Computed values

copper(II) hexafluorotitanate (Fm3̄m, no. 225) was studied in DFT-r2SCAN, where its magnetic moment equals 0.1 μB/atom.
Within DFT-HSE06, Rb2MnGeS4 (I-42m) (on the lattice of Rb2MnSnS4) is found to have a magnetic moment of 0.0 μB/atom.